Simulation summary

[r²SCAN] Ta5Rh (C2/m), interstitial Li: binding energy of one added Li atom = -3.15 eV, voltage for one added Li atom = -3.15 V, volume that one added Li atom takes up = 12.0 Å³, change of the cell's net moment with one Li atom added = 0.00 μB